DFT results

[TASK] BaSr3Zr4O12 (P-42m): me* = 0.66 m_e
[GLLB-SC] monoclinic BaGe₃Te₄ (Pm), under biaxial strain of +1.5% in the (100) plane, other dimensions fixed: me* = 0.34 m_e
[GGA-PBEsol] wurtzite GaAs (P63mc), +1.8% shear strain between [0001] and [1-100]: me* = 0.03 m_e [measured: unstrained GaAs (cubic, F-43m): electron mass = 0.067 m_e (300 K)]
[MS-PBEl] chalcopyrite CuBSe2 (I-42d), at 3 GPa: me* = 0.41 m_e
[r²SCAN] tetragonal Cs₂CuAuCl₂Br₄ (I4/mmm): me* = 0.30 m_e
[GGA-PBEsol] monoclinic Pb₂MgMoO₆ (C2/m): me* = 0.97 m_e
[rev-vdW-DF2] orthorhombic GaBN₂ (Aem2): me* = 0.54 m_e
[r2SCAN+D3(BJ)] C10H4Cl2N4S4 (P21/c): me* = 0.75 m_e